Calculated properties

Calculations on Pt5RuGe2Si (Pm) (+1% (100) biaxial strain) with DFT (PBEsol) yield a calculated VBM–CBM gap of 0.00 eV.
Calculations on PbCdO2 (P4/nmm) with MACE-MPA-0 (machine-learned potential) (remark: doubtful: it includes the strain energy of another functional's geometry) yield a heat of formation of -1.06 eV per atom.